Calculated properties

r²SCAN+rVV10 gives GaN(0001), with NH2 on three in four of the top Ga atoms and NH3 on the rest, after replacing 8.6 NH2 per nm² by F (1.05 nm² cell) (remark: the polar slab has an unscreened field) an E_HOMO of the slab's top half (vs. vacuum level) of -7.29 eV and a LUMO energy of the top half of the slab with respect to the vacuum level of -3.76 eV. r²SCAN on r²SCAN+rVV10 geometries predicts that Y(Hf) substitutional point defect at the 180° domain wall with (010) wall plane in FE orthorhombic Pca2_1 Hf0.5Zr0.5O2 (with the tetragonal pattern reversed and the polar layers in register, which is locally Pbca, cations ordered in planes that alternate along c, at +1% biaxial strain across the polar axis, charge -1, defect at (0, 0, 0) of the non-polar parent's cell, one defect per 53 Å² of wall, wall moving with oxygen crossing the cation plane) (remark: not checked against measurements; uncorrected for its images' field, which can attract the wall) has an activation energy of the single wall step that crosses the defect, taken in the easier direction of 0.918 eV, a domain-wall step barrier through the defect, harder direction of 0.937 eV, an E_a for domain-wall motion past the defect (overall, easy direction) of 0.918 eV and a maximum cumulative energy rise as the domain wall passes the defect, harder direction of 0.937 eV. LAK on r²SCAN geometries predicts that an O atom (bonded to 1 In, 1 Ga and 2 Zn at 1.86 to 2.32 Å) in low-density amorphous InGaZnO4 (4.75 g/cm³) (defect-free, melt-quenched sample 8) (remark: such values missed their lab check; a learned potential made the glass) has a NQCC C_Q for ¹⁷O of -2.11 MHz. transition-state theory on rev-vdW-DF2//r²SCAN+rVV10 gives the reaction Mo(NtBu)2(NMe2)2 → Mo(NtBu)2(NMe2)* + NMe2* (Mo(NtBu)2(NMe2)2 = bis(tert-butylimido)bis(dimethylamido)molybdenum) at a full inhibitor layer of butanal (bound by butanal → C4H7O* + ½ H2; 4.0 per nm²), less one molecule per cell, on clean (110) surface of tungsten (10 Pa gas pressure, 1.48 nm² cell) (remark: not checked against measurements; the inhibitors move aside, over an unknown barrier; the product can fall back, so it assumes a further step that takes 1 s; with estimated vibrations) a lg(r_net / s⁻¹) per site, competing pathways excluded, T = 150 °C of -19.5, a lg(r_net / s⁻¹) per site, competing pathways excluded, T = 250 °C of -17.3 and a lg(r_net / s⁻¹) per site, competing pathways excluded, T = 350 °C of -17.4.